{"compound": "WMoSe4 (tungsten molybdenum selenide)", "space_group": "R3m", "method": "r²SCAN+rVV10", "lowest ω_opt(Γ) (< 0 if imaginary) [cm^-1]": 22.43}
{"compound": "BaLa2SnO6 (barium lanthanum tin oxide)", "space_group": "R3", "system": "ε = +3% along [0001], all other strain components zero", "method": "DFT-r2SCAN", "static k value": 20.2}
{"compound": "Ti4N", "space_group": "Pm-3m", "system": "on the lattice of Zr4N", "method": "DFT (LDA)", "N(E) within ~0.2 eV of EF [states/eV per atom]": 1.434, "maximum atom-resolved spin moment [Bohr magnetons]": 0.000}
{"compound": "intermetallic CaRuNiGa2", "space_group": "I-4m2", "method": "HSEsol", "remark": "without LO-TO splitting", "highest optical phonon frequency at Γ [cm^-1]": 305}
{"compound": "Al3PSb2", "space_group": "I-4m2", "method": "DFT-r2SCAN", "calculated E_gap [eV]": 1.19}
{"compound": "CaO2", "space_group": "C2/c", "method": "DFT-r2SCAN", "compression modulus [GPa]": 100}
{"compound": "RbF2 (rubidium fluoride)", "space_group": "I4/mmm", "method": "SevenNet-l3i5 (machine-learned potential)", "cell volume per atom [A^3/atom]": 20.1}
{"compound": "intermetallic Nb2RuNi", "space_group": "P4/mmm", "system": "lattice fixed to that of W2RuNi", "method": "DFT-r2SCAN", "lowest ω_opt(Γ) (< 0 if imaginary) [cm^-1]": 130.8}
{"compound": "intermetallic MgCuAl4", "space_group": "C2/m", "method": "DFT-HSE06", "cell volume per atom [A^3/atom]": 16.4}
{"compound": "MnZnSe2 (manganese zinc selenide)", "space_group": "P-4m2", "method": "B1WC", "calculated E_gap [eV]": 2.51}
{"compound": "Pb2Zn2S3Se", "space_group": "P3m1", "method": "SCAN", "E_form [eV per atom]": -0.60}
{"compound": "K2CdCl2Br2", "space_group": "I4/mmm", "method": "WC", "calculated E_gap [eV]": 2.80}
{"compound": "Pb4S3Te", "space_group": "C2/m", "method": "r²SCAN+rVV10+SOC", "E_form [eV per atom]": -0.54}
{"compound": "Ti3TaGa2N2 (titanium tantalum gallium nitride)", "space_group": "P3m1", "method": "DFT (LDA)", "N(E) within ~0.2 eV of EF [states/eV per atom]": 0.468}
{"compound": "SrTa2O6 (strontium tantalum oxide)", "space_group": "C2/m", "observed": "SrTa2O6 (orthorhombic, Pnma): band gap 4.4 eV", "method": "Hartree-Fock", "calculated lowest direct bandgap [eV]": 14.53}
{"compound": "Y6AsPS4", "space_group": "C2/m", "method": "DFT-PBEsol", "N(E) within ~0.4 eV of EF [states/eV per atom]": 0.364, "VRH shear modulus G [GPa]": 57.32, "Young's modulus (Voigt–Reuss–Hill average) [GPa]": 143.5, "highest Gamma-point phonon wavenumber of the calculated cell [cm^-1]": 309.9, "energy of mixing ΔE_mix (reference states: Y3AsS2 and Y3PS2, both in space group P-3m1) [meV/atom]": 1.041, "Poisson's ratio from the Hill-averaged bulk and shear moduli": 0.252}
{"compound": "Ga5P3Sb2", "space_group": "R3m", "method": "r²SCAN+SOC", "cell volume per atom [A^3/atom]": 23.5}
{"compound": "Hf4N (hafnium nitride)", "space_group": "Cmmm", "system": "lattice fixed to that of Ti4N", "method": "DFT-HSE06", "N(E) within ~0.2 eV of EF [states/eV per atom]": 0.297}
{"compound": "Al2STe2", "space_group": "Imm2", "method": "DFT-HSE06", "calculated lowest direct bandgap [eV]": 3.450, "harmonic average of the effective mass of holes over crystal directions [m0]": 0.580}
{"compound": "BiSbS2Br2", "space_group": "P-1", "method": "DFT (LDA)", "remark": "doubtful: it includes the strain energy of another functional's geometry", "energy of mixing ΔE_mix (reference states: SbSBr and BiSBr, both in space group C2/m) [meV/atom]": -3.924}
{"compound": "intermetallic Mo2MnVPt4", "space_group": "Cmmm", "method": "AM05", "N(E) within ~0.2 eV of EF [states/eV per atom]": 0.845, "spin polarization P close to the Fermi level [%]": 8.53, "maximum atom-resolved spin moment [Bohr magnetons]": 2.963}
{"compound": "intermetallic BaAg2Ga3", "space_group": "P6/mmm", "method": "r²SCAN+D3(BJ)-ATM", "calculated E_gap [eV]": 0.00}
{"compound": "intermetallic SrCaAu2Zn", "space_group": "Imm2", "system": "under uniaxial strain of -1% in the [001] direction", "method": "r²SCAN+SOC", "N(E) within ~0.2 eV of EF [states/eV per atom]": 0.416, "strain-induced change in total energy [meV/atom]": 0.581, "tension-positive uniaxial stress [GPa]": -0.693}
{"compound": "VPt3", "space_group": "Pm-3m", "system": "+1.5% uniaxial strain along [001]", "method": "MEAM (force field)", "lowest ω_opt(Γ) (< 0 if imaginary) [cm^-1]": 121.1}
{"compound": "intermetallic VWTiRu", "space_group": "F-43m", "method": "DFT-PBEsol", "N(E) within ~0.2 eV of EF [states/eV per atom]": 0.557, "mean Fermi velocity ⟨vF⟩ [10⁵ m/s]": 4.695, "VRH shear modulus G [GPa]": 88.74, "Young's modulus (Voigt–Reuss–Hill average) [GPa]": 237.6, "C11 [GPa]": 395.6, "C12 [GPa]": 170.1}
{"compound": "RhF3", "space_group": "R-3c", "method": "PET-OMAD-S (machine-learned potential)", "VRH shear modulus G [GPa]": 37.42, "Young's modulus (Voigt–Reuss–Hill average) [GPa]": 93.56, "C11 [GPa]": 101.5, "C12 [GPa]": 19.43, "C13 [GPa]": 55.19, "C33 [GPa]": 119.5}
{"compound": "CsVBr6 (cesium vanadium bromide)", "space_group": "C2/m", "method": "DFT-PBEsol", "remark": "doubtful: the gap is so narrow that the bands may be inverted", "harmonic average of the effective mass of holes over crystal directions [m0]": 0.554}
{"compound": "Hg4S2SeTe", "space_group": "I-42m", "method": "Stillinger-Weber (force field)", "VRH shear modulus G [GPa]": 19.58, "Young's modulus (Voigt–Reuss–Hill average) [GPa]": 52.63, "C11 [GPa]": 76.08, "C12 [GPa]": 46.57, "C13 [GPa]": 46.61, "C33 [GPa]": 75.21}
{"compound": "W2IrPt", "space_group": "P4/mmm", "method": "DFT-PBEsol", "VRH shear modulus G [GPa]": 197.8, "Young's modulus (Voigt–Reuss–Hill average) [GPa]": 498.7, "C11 [GPa]": 506.3, "C12 [GPa]": 313.2, "C13 [GPa]": 224.3, "C33 [GPa]": 589.1}
{"compound": "VGeAs", "space_group": "I4mm", "method": "DFT-PBEsol", "Debye characteristic temperature from elastic data [K]": 502.4}
{"compound": "CsRbCa2Sb2 (cesium rubidium calcium antimonide)", "space_group": "P4mm", "method": "DFT-PBEsol", "cell volume per atom [A^3/atom]": 40.9}
{"compound": "PbSnS2 (lead tin sulfide)", "space_group": "Cm", "method": "r²SCAN+rVV10", "highest Gamma-point phonon wavenumber of the calculated cell [cm^-1]": 246.2}